First-principles data

When the reaction HfCp2Me2 → C12H15Hf* + H* (by C-H scission; HfCp2Me2 = bis(cyclopentadienyl)dimethylhafnium) at a full inhibitor layer of bis(dimethylamino)dimethylsilane (bound by SiMe2(NMe2)2 → SiC6H17N2* + ½ H2; 1.9 per nm²), less one molecule per cell, on clean ruthenium (0001) surface (1.57 nm² cell, gas at 10 Pa) is calculated with transition-state theory on rev-vdW-DF2//r2SCAN+rVV10 (remark: not checked against measurements; with estimated vibrations), the activation energy for reaction out of the adsorbed state from the Arrhenius equation at 250 °C is 0.54 eV, the log k (base 10, k in s⁻¹) for the surface reaction from the adsorbed state at 250 °C is 7.9, the log10 of the rate constant of the reverse reaction in s⁻¹ at 250 °C is 4.7 and the decadic logarithm of the reaction probability per incident molecule at 250 °C is 0.0.

We ran transition-state theory on rev-vdW-DF2//r2SCAN+rVV10 on the reaction CoCp(CO)2 → Co(CO)2* + C5H5* (CoCp(CO)2 = dicarbonyl(cyclopentadienyl)cobalt) at a full inhibitor layer of aniline (bound by aniline → C6H6N* + ½ H2; 5.4 per nm²) on bare Cu(111) (1.48 nm² cell, gas at 10 Pa) (remark: not checked against measurements; a surface atom is drawn up, over an unknown barrier; from a constrained structure, not a true saddle; its electronic state is in doubt; with estimated vibrations) and found that its activation energy for reaction out of the adsorbed state from the Arrhenius equation at 250 °C is 3.01 eV, its log k (base 10, k in s⁻¹) for the surface reaction from the adsorbed state at 250 °C is -16.4 and its decadic logarithm of the reaction probability per incident molecule at 250 °C is -31.2.

When the reaction [C6H5N]H* + Al(iBu)3 → [C6H5N]Al(iBu)2* + isobutane (Al(iBu)3 = triisobutylaluminium) at a full inhibitor layer of aniline (bound by aniline → C6H6N* + ½ H2; 2.6 per nm²) on clean molybdenum (110) surface (1.54 nm² cell, gas at 10 Pa) is calculated with transition-state theory on rev-vdW-DF2//r2SCAN+rVV10 (remark: not checked against measurements; with estimated vibrations), the activation energy for reaction out of the adsorbed state from the Arrhenius equation at 250 °C is 0.92 eV, the log k (base 10, k in s⁻¹) for the surface reaction from the adsorbed state at 250 °C is 3.0, the log10 of the rate constant of the reverse reaction in s⁻¹ at 250 °C is -3.7, the Arrhenius activation energy of the gaseous product's desorption step, 250 °C is 0.49 eV, the log10 k_des (k_des in s⁻¹) for the gaseous product at 250 °C is 11.4 and the decadic logarithm of the reaction probability per incident molecule at 250 °C is -7.9.

We ran transition-state theory on r2SCAN+rVV10 on the reaction Hf(NMe2)4 → C8H23HfN4* + H* (by C-H scission; Hf(NMe2)4 = tetrakis(dimethylamido)hafnium) at a full inhibitor layer of (dimethylamino)trimethylsilane (bound by SiMe3(NMe2) → SiC5H14N* + H*; 2.7 per nm²), less one molecule per cell, on CoSi₂(111) terminating in a Si-Co-Si sandwich layer, without adsorbates (1.10 nm² cell, gas at 10 Pa) (remark: not checked against measurements; with estimated vibrations) and found that its activation energy for reaction out of the adsorbed state from the Arrhenius equation at 250 °C is 1.43 eV, its lg(A/s⁻¹) for the forward reaction of the adsorbed reactant, T = 250 °C is 6.5, its log k (base 10, k in s⁻¹) for the surface reaction from the adsorbed state at 250 °C is -7.3, its log10 of the rate constant of the reverse reaction in s⁻¹ at 250 °C is 5.7 and its decadic logarithm of the reaction probability per incident molecule at 250 °C is -16.2.

When the reaction O-H* + Ru(tmm)(CO)3 → O-Ru(CO)3(tmm·H)* (Ru(tmm)(CO)3 = tricarbonyl(trimethylenemethane)ruthenium) at a full inhibitor layer of butanethiol (bound by BuSH + OH* → C4H9S* + H2O; 5.7 per nm²), less one molecule per cell, on wurtzite CoO(0001) with 5.7 bridging OH per nm² (a model of cobalt's native oxide) (1.40 nm² cell, gas at 10 Pa) is calculated with transition-state theory on optB88-vdW//r2SCAN+rVV10 (remark: not checked against measurements; a higher saddle may lie on the way; from a constrained structure, not a true saddle; this method nearly closes the oxide's gap; with estimated vibrations), the activation energy for reaction out of the adsorbed state from the Arrhenius equation at 250 °C is 3.16 eV, the log k (base 10, k in s⁻¹) for the surface reaction from the adsorbed state at 250 °C is -17.5 and the decadic logarithm of the reaction probability per incident molecule at 250 °C is -29.9.

When the reaction MoCl5 → MoCl4* + Cl* at a full inhibitor layer of trimethoxy(propyl)silane (bound by Si(nPr)(OMe)3 + H* → SiC5H13O2* + CH4O; 2.5 per nm²) on amorphous HfO₂ film surface with an areal OH density of 6.7/nm² (1.19 nm² cell, gas at 10 Pa) is calculated with transition-state theory on HSE06-D3(BJ)//r2SCAN+rVV10 (remark: not checked against measurements; from a constrained structure, not a true saddle; its electronic state is in doubt; one patch of a glass that a learned potential made; with estimated vibrations), the activation energy for reaction out of the adsorbed state from the Arrhenius equation at 400 °C is 0.98 eV and the log k (base 10, k in s⁻¹) for the surface reaction from the adsorbed state at 400 °C is 3.4.

When the reaction Mo(PhEt)2 → C16H19Mo* + H* (by C-H scission; Mo(PhEt)2 = bis(ethylbenzene)molybdenum) at a full inhibitor layer of butanethiol (bound by BuSH → C4H9S* + ½ H2; 6.1 per nm²), less one molecule per cell, on bare W(110) (1.48 nm² cell, gas at 10 Pa) is calculated with transition-state theory on rev-vdW-DF2//r2SCAN+rVV10 (remark: not checked against measurements; an unconfirmed saddle; the reference layer relaxed to a lower form; with estimated vibrations), the activation energy for reaction out of the adsorbed state from the Arrhenius equation at 250 °C is 1.40 eV, the log k (base 10, k in s⁻¹) for the surface reaction from the adsorbed state at 250 °C is -1.9 and the log10 of the rate constant of the reverse reaction in s⁻¹ at 250 °C is 10.7.

We ran transition-state theory on rev-vdW-DF2//r2SCAN+rVV10 on the reaction O-H* + Ru(tmm)(CO)3 → O-Ru(CO)3(tmm·H)* (Ru(tmm)(CO)3 = tricarbonyl(trimethylenemethane)ruthenium) at a full inhibitor layer of (dimethylamino)dimethyl(3,3,3-trifluoropropyl)silane (bound by SiMe2(C2H4CF3)(NMe2) + H* → SiC5H10F3* + C2H7N; 2.1 per nm²), less one molecule per cell, on amorphous SiO₂ film surface with an areal OH density of 4.1/nm² (1.45 nm² cell, gas at 10 Pa) (remark: not checked against measurements; one patch of a glass that a learned potential made; the slab has a lower form; with estimated vibrations) and found that its activation energy for reaction out of the adsorbed state from the Arrhenius equation at 250 °C is 1.22 eV, its log k (base 10, k in s⁻¹) for the surface reaction from the adsorbed state at 250 °C is 0.4, its log10 of the rate constant of the reverse reaction in s⁻¹ at 250 °C is 2.7 and its log10 of the one-way (forward) rate per site in s⁻¹ at 250 °C, with no reverse reaction is -8.4.

When the reaction MoCl5 → MoCl4* + Cl* at a full inhibitor layer of butanal (bound by butanal → C4H7O* + ½ H2; 6.1 per nm²) on bare Co(0001) (1.47 nm² cell, gas at 10 Pa) is calculated with transition-state theory on rev-vdW-DF2//r2SCAN+rVV10 (remark: not checked against measurements; an unconfirmed saddle; the adsorbed precursor is ionized, so this holds only at about one per cell; the inhibitors move aside, over an unknown barrier; with estimated vibrations), the activation energy for reaction out of the adsorbed state from the Arrhenius equation at 400 °C is 2.37 eV, the log k (base 10, k in s⁻¹) for the surface reaction from the adsorbed state at 400 °C is -5.7 and the log10 of the one-way (forward) rate per site in s⁻¹ at 400 °C, with no reverse reaction is -13.0.

When the reaction MoO2Cl2 → MoO2Cl* + Cl* at a full inhibitor layer of iodoethane (bound by EtI → C2H5* + I*; 1.7 per nm²), less one molecule per cell, on bare TiN(100) slab (1.78 nm² cell, gas at 10 Pa) is calculated with transition-state theory on r2SCAN+rVV10 (remark: not checked against measurements; an unconfirmed saddle; its electronic state is in doubt; with estimated vibrations), the activation energy for reaction out of the adsorbed state from the Arrhenius equation at 400 °C is 1.33 eV, the lg(A/s⁻¹) for the forward reaction of the adsorbed reactant, T = 400 °C is 13.2, the log k (base 10, k in s⁻¹) for the surface reaction from the adsorbed state at 400 °C is 3.3, the log10 of the rate constant of the reverse reaction in s⁻¹ at 400 °C is 10.2 and the log10 of the one-way (forward) rate per site in s⁻¹ at 400 °C, with no reverse reaction is 3.2.

When the reaction Hf(NMe2)4 → C8H23HfN4* + H* (by C-H scission; Hf(NMe2)4 = tetrakis(dimethylamido)hafnium) at a full inhibitor layer of acetic acid (bound by AcOH → C2H3O2* + H*; 3.2 per nm²), less one molecule per cell, on pristine C54-TiSi₂(001) (1.57 nm² cell, gas at 10 Pa) is calculated with transition-state theory on r2SCAN+rVV10 (remark: not checked against measurements; the slab has a lower form; with estimated vibrations), the activation energy for reaction out of the adsorbed state from the Arrhenius equation at 250 °C is 1.59 eV, the log k (base 10, k in s⁻¹) for the surface reaction from the adsorbed state at 250 °C is -2.3, the log10 of the rate constant of the reverse reaction in s⁻¹ at 250 °C is 12.2 and the decadic logarithm of the reaction probability per incident molecule at 250 °C is -4.6.

We ran transition-state theory on rev-vdW-DF2//r2SCAN+rVV10 on the reaction Mo(PhEt)2 → C16H19Mo* + H* (by C-H scission, on the surface's metal atoms; Mo(PhEt)2 = bis(ethylbenzene)molybdenum) on bare cubic TaN(100), distorted (1.54 nm² cell, gas at 10 Pa) (remark: this method missed its lab check on sticking probabilities; a higher saddle may lie on the way; a structure isn't fully relaxed; its electronic state is in doubt; the adsorbed molecule has a nearly broken bond; the ideal slab's distortion is peculiar to this cell) and found that its activation energy for reaction out of the adsorbed state from the Arrhenius equation at 250 °C is 0.42 eV and its log k (base 10, k in s⁻¹) for the surface reaction from the adsorbed state at 250 °C is 9.9.

When the reaction O-H* + MoCl5 → O-MoCl4* + HCl at a full inhibitor layer of bis(dimethylamino)dimethylsilane (bound by SiMe2(NMe2)2 + H* → SiC4H12N* + C2H7N; 2.0 per nm²) on β-Si3N4(0001) with 6.0 OH and 6.0 NH per nm² (1.50 nm² cell, gas at 10 Pa) is calculated with transition-state theory on rev-vdW-DF2//r2SCAN+rVV10 (remark: not checked against measurements; the slab has a lower form; with estimated vibrations), the activation energy for reaction out of the adsorbed state from the Arrhenius equation at 400 °C is 2.38 eV, the log k (base 10, k in s⁻¹) for the surface reaction from the adsorbed state at 400 °C is -5.6 and the decadic logarithm of the reaction probability per incident molecule at 400 °C is -18.7.

We ran transition-state theory on HSE06-D3(BJ)//r2SCAN+rVV10 on the reaction Si-H* + GeCl4 → Si-Cl* + GeHCl3 on Si(110), with one H on each top Si atom (1.25 nm² cell, gas at 10 Pa) (remark: r2SCAN+rVV10 missed its lab check on sticking probabilities) and found that its activation energy for reaction out of the adsorbed state from the Arrhenius equation at 250 °C is 1.73 eV, its log k (base 10, k in s⁻¹) for the surface reaction from the adsorbed state at 250 °C is -4.6, its log10 of the rate constant of the reverse reaction in s⁻¹ at 250 °C is -9.2 and its decadic logarithm of the reaction probability per incident molecule at 250 °C is -17.3.

When the reaction MoOCl3* + H2 → MoHOCl2* + HCl on non-crystalline Ta₂O₅ with 4.7 OH nm⁻², on which O-H* + MoOCl₄ → O-MoOCl₃* + HCl has taken place (1.27 nm² cell, gas at 10 Pa) is calculated with transition-state theory on rev-vdW-DF2//r2SCAN+rVV10 (remark: not checked against measurements; a lower path may exist; one patch of a glass that a learned potential made; the precursor's own reaction is doubtful; the slab has a lower form), the activation energy for reaction out of the adsorbed state from the Arrhenius equation at 250 °C is 0.98 eV, the log k (base 10, k in s⁻¹) for the surface reaction from the adsorbed state at 250 °C is 0.9, the log10 of the rate constant of the reverse reaction in s⁻¹ at 250 °C is 8.6 and the decadic logarithm of the reaction probability per incident molecule at 250 °C is -12.1.

We ran transition-state theory on HSE06-D3(BJ)//r2SCAN+rVV10 on the reaction Ru(C6H6)* + H2 → Ru(H2)* + C6H6 (with the co-reactant's H-H bond parted) on hydroxylated monoclinic ZrO2(-111), with 4.5 bridging OH per nm², carrying the product of Ru(C6H6)(chd) → Ru(C6H6)* + chd (1.33 nm² cell, gas at 10 Pa) (remark: not checked against measurements; a lower path may exist) and found that its activation energy for reaction out of the adsorbed state from the Arrhenius equation at 250 °C is 0.59 eV, its log k (base 10, k in s⁻¹) for the surface reaction from the adsorbed state at 250 °C is 6.3 and its decadic logarithm of the reaction probability per incident molecule at 250 °C is -11.9.

We ran transition-state theory on optB88-vdW//r2SCAN+rVV10 on the reaction [C4H9S]* + MoO2Cl2 → Cl* + [C4H9S]MoO2Cl at a full inhibitor layer of butanethiol (bound by BuSH + OH* → C4H9S* + H2O; 5.8 per nm²) on hydroxyl-covered hexagonal La₂O₃(0001) (OH coverage 10.0 nm⁻²) (1.20 nm² cell, gas at 10 Pa) (remark: not checked against measurements; from a constrained structure, not a true saddle; the constraint may raise the top; the slab has a lower form; the surface has many forms, and lower ones may exist; with estimated vibrations) and found that its activation energy for reaction out of the adsorbed state from the Arrhenius equation at 400 °C is 1.50 eV, its log k (base 10, k in s⁻¹) for the surface reaction from the adsorbed state at 400 °C is 0.0 and its decadic logarithm of the reaction probability per incident molecule at 400 °C is -14.6.

When the reaction O-H* + MoO2Cl2 → O-MoO2Cl* + HCl on GaN(0001), with OH on three in four of the top Ga atoms and H2O on the rest (1.05 nm² cell, gas at 10 Pa) is calculated with transition-state theory on r2SCAN+rVV10 (remark: this method missed its lab check on sticking probabilities; a lower path may exist; includes a rearrangement of the surface; other bonds change too; the polar slab has an unscreened field; the slab has a lower form), the activation energy for reaction out of the adsorbed state from the Arrhenius equation at 250 °C is 0.98 eV, the lg(A/s⁻¹) for the forward reaction of the adsorbed reactant, T = 250 °C is 12.6 and the log k (base 10, k in s⁻¹) for the surface reaction from the adsorbed state at 250 °C is 3.2.

When the reaction C2H5O* + H2O → EtOH + OH* at a full inhibitor layer of ethanol (bound by EtOH + OH* → C2H5O* + H2O; 3.4 per nm²) on amorphous WO3 with 4.1 OH per nm² (a model of tungsten's native oxide) (1.46 nm² cell, gas at 10 Pa) is calculated with transition-state theory on rev-vdW-DF2//r2SCAN+rVV10 (remark: r2SCAN+rVV10 missed its lab check on layers' densities and losses; a lower path may exist; one patch of a glass that a learned potential made), the activation energy for reaction out of the adsorbed state from the Arrhenius equation at 250 °C is 1.33 eV, the log k (base 10, k in s⁻¹) for the surface reaction from the adsorbed state at 250 °C is 2.3, the log10 of the rate constant of the reverse reaction in s⁻¹ at 250 °C is 10.7 and the decadic logarithm of the reaction probability per incident molecule at 250 °C is -10.4.

When the reaction O-H* + MoO2Cl2 → O-MoO2Cl* + HCl at a full inhibitor layer of pyridine (bound by pyridine → C5H4N* + H*; 2.0 per nm²) on native oxide of molybdenum, modeled as amorphous MoO₃ with 4.1 OH per nm² (1.46 nm² cell, gas at 10 Pa) is calculated with transition-state theory on r2SCAN+rVV10 (remark: not checked against measurements; a structure isn't fully relaxed; from a constrained structure, not a true saddle; its electronic state is in doubt; one patch of a glass that a learned potential made; with estimated vibrations), the activation energy for reaction out of the adsorbed state from the Arrhenius equation at 400 °C is 0.94 eV, the lg(A/s⁻¹) for the forward reaction of the adsorbed reactant, T = 400 °C is 12.7 and the log k (base 10, k in s⁻¹) for the surface reaction from the adsorbed state at 400 °C is 5.7.

When the reaction MoF6 → MoF5* + F* on bare NiAl(110) slab (0.92 nm² cell, gas at 10 Pa) is calculated with transition-state theory on r2SCAN+rVV10 (remark: this method missed its lab check on sticking probabilities; a higher saddle may lie on the way; a lower path may exist; other bonds change too; the adsorbed molecule has a nearly broken bond), the activation energy for reaction out of the adsorbed state from the Arrhenius equation at 250 °C is 0.04 eV, the lg(A/s⁻¹) for the forward reaction of the adsorbed reactant, T = 250 °C is 12.9 and the log k (base 10, k in s⁻¹) for the surface reaction from the adsorbed state at 250 °C is 12.6.

When the reaction MoO2Br* + H2 → MoHO2* + HBr on non-crystalline Al₂O₃ with 7.2 OH nm⁻², on which O-H* + MoO₂Br₂ → O-MoO₂Br* + HBr has taken place (1.11 nm² cell, gas at 10 Pa) is calculated with transition-state theory on optB88-vdW//r2SCAN+rVV10 (remark: not checked against measurements; one patch of a glass that a learned potential made; the slab has a lower form), the activation energy for reaction out of the adsorbed state from the Arrhenius equation at 250 °C is 1.64 eV, the log k (base 10, k in s⁻¹) for the surface reaction from the adsorbed state at 250 °C is -5.1, the log10 of the rate constant of the reverse reaction in s⁻¹ at 250 °C is 7.5, the Arrhenius activation energy of the gaseous product's desorption step, 250 °C is 0.29 eV, the log10 k_des (k_des in s⁻¹) for the gaseous product at 250 °C is 11.4 and the decadic logarithm of the reaction probability per incident molecule at 250 °C is -17.9.